When a (001)-oriented anatase TiO2/GeO2 superlattice (repeating sequence of 2 then 1 cation planes, unstressed cell) is calculated with PBEsol (remark: not checked against measurements), the energy relative to 0.667 anatase TiO2 + 0.333 rutile GeO2 is 106.0 meV per formula unit.